Computed values

compound & symmetry & system & theory & result & experimental value \\
\hline
SeO₂ & #92 & - & HSE06 hybrid DFT & calculated minimum direct band gap 3.72 eV; calculated E_gap with SO coupling 3.69 eV & - \\
Li₄Np₃VSe₈ & #166 & - & r2SCAN meta-GGA & mean Bader charge on lithium atoms 0.91 e; mean Bader charge on neptunium atoms 1.80 e; mean Bader charge on vanadium atoms 1.28 e; mean Bader charge on selenium atoms -1.29 e & - \\
trolleite (Al₄(PO₄)₃(OH)₃) & - & - & r²SCAN shifted to the HSE06 gap & principal index of refraction at λ = 589 nm with vibration direction 17° from c 1.60; refractive index for 589 nm light polarised at an angle of 29° to the a-axis 1.61; index of refraction along b at a wavelength of 589 nm 1.62 & refractive index = 1.619 (trolleite, at 589 nm, least principal value) \\
BaCuSnAs₂ & #12 & 119Sn Mössbauer resonance & r²SCAN+rVV10 & Sn IS vs. CaSnO₃ or SnO₂ 2.38 mm/s; electric quadrupole splitting at the tin nucleus 1.29 mm/s; electric field gradient V_zz at Sn -14.1 ×10²¹ V/m²; asymmetry parameter of the electric field gradient at Sn 0.80 & - \\
BiGaAl₂Se₆ & #15 & - & r²SCAN+rVV10 & Bi 6s orbital occupancy per atom 2.0; centre of gravity of the occupied Bi 6s states with respect to the top of the valence band -9.80 eV; Bi 6p orbital occupancy per atom 2.3; Ga 4s orbital occupancy per atom 1.0; centre of gravity of the occupied Ga 4s states with respect to the top of the valence band -6.93 eV; Ga 4p orbital occupancy per atom 1.7 & - \\
CuFe₃(PO₄)₄ & #6 & - & r²SCAN+U & effective hole mass parallel to b 5.0 m₀; hole effective mass along the c axis 5.3 m₀ & - \\
Sr₃Pd₄Al₇ & #12 & - & r2SCAN meta-GGA & volume per atom 21.2 Å^3/atom & - \\
HgMnF6 & R-3 & - & r²SCAN+U & m_e* 2.00 m₀ & - \\
AgMnV₂O₇ & #5 & - & r²SCAN+U & avg. Bader vol. (Ag) 18.3 Å³; avg. Bader vol. (Mn) 8.1 Å³; avg. Bader vol. (V) 7.5 Å³; avg. Bader vol. (O) 14.6 Å³ & - \\
CaScF5 & C2/c & - & r2SCAN meta-GGA & shear modulus G 31.3 GPa; modulus of elasticity 82.2 GPa; lateral contraction ratio ν 0.32; crystallographic density D_x 2.77 g/cm3; bulk modulus of elasticity 73.5 GPa; universal elastic anisotropy (A_U) 5.3 & - \\
AgAl₃ & #59 & - & r2SCAN meta-GGA & volume per atom 16.2 Å^3/atom & - \\
Au₅AlBi & #123 & - & r2SCAN meta-GGA & Fermi-level DOS including spin-orbit effects 0.35 per eV per atom & - \\
SrCa₂In₂Ge & #63 & - & r2SCAN meta-GGA & bare Drude plasma energy 2.75 eV; unscreened plasma energy (minimum over polarisation directions) 1.34 eV; lowest-energy plasmon 11.41 eV; solar absorptance α_s (opaque) 51 %; daylight transmittance of a 10 nm film 27 %; hyperbolic bandwidth 0.57 eV & - \\
YHf2B6 & P6/mmm & - & r2SCAN meta-GGA & bulk resistivity times mean free path along the axis where the product is largest 17.5 ×10⁻¹⁶ Ω m² & - \\
YMg₃Cu & #107 & - & r2SCAN meta-GGA & C_abs/V of a small sphere in water (400–700 nm) 18 μm²/μm³; C_abs/V of a small sphere in water (700–1350 nm) 5.8 μm²/μm³ & - \\
Mg3Ga4Al7 & C2/m & - & r2SCAN meta-GGA & bare Drude plasma energy 5.23 eV; unscreened plasma energy (minimum over polarisation directions) 3.97 eV; lowest-energy plasmon 14.30 eV; plasmonic figure of merit −ε′/ε″ at 633 nm 0.45; solar absorptance α_s (opaque) 24 %; daylight transmittance of a 10 nm film 8 % & - \\
CaGaSn & #156 & - & r2SCAN meta-GGA & bulk resistivity times mean free path along the axis where the product is largest 26.2 ×10⁻¹⁶ Ω m² & - \\
NdIrGe₂ & #71 & - & r2SCAN meta-GGA & ħω_p 3.07 eV; Fermi velocity v_F (rms) 4.53 ×10⁵ m/s; electrical resistivity times electron MFP 25.8 ×10⁻¹⁶ Ω m²; minimum unscreened plasma frequency 2.14 eV; maximum plasma frequency 4.34 eV; figure of merit ρλ along the optimal transport axis 13.5 ×10⁻¹⁶ Ω m² & - \\
CaTi₂O₅ & #55 & - & r2SCAN meta-GGA & effective hole mass parallel to b 1.7 m₀; hole effective mass along the c axis 2.5 m₀; a-axis hole effective mass 10 m₀ & - \\
BiScO₃ & #15 & - & r2SCAN meta-GGA & elastic modulus c46 5.3 GPa & - \\
CoRuIr3 & C2/m & - & r2SCAN meta-GGA & d ln μ/d ln V of the magnetic moment μ 1.31; bulk modulus of elasticity 323 GPa & - \\
AgBi₂Se₃F & #11 & - & r2SCAN meta-GGA & effective electron mass in the b direction 0.13 m₀; electron mass 6° off the [101̄] direction 0.25 m₀; electron mass 27° off the [101] direction 0.86 m₀ & - \\
Cs2Ag2Br5 & P4/mmm & - & r²SCAN+rVV10 & Ag 4d projected DOS at the Fermi level (states/eV per Ag atom) 0.30; Br 4p projected DOS at the Fermi level (states/eV per Br atom) 0.27 & - \\
Ti2Pd2InBi & I-42d & - & HSE06 hybrid DFT & calculated minimum direct band gap 0.65 eV; calculated E_gap with SO coupling 0.62 eV; calculated minimum vertical band gap in the presence of SOC 0.62 eV & - \\